crystal	space group	theory	result
monoclinic Ag5SF2	Cm	r²SCAN	average Bader volume per Ag atom 17.5 Å³; average Bader volume per S atom 19.9 Å³; average Bader volume per F atom 11.9 Å³
Hf6NbBi2	P-62m	r²SCAN	average Bader volume per Hf atom 19.0 Å³; average Bader volume per Nb atom 25.3 Å³; average Bader volume per Bi atom 32.0 Å³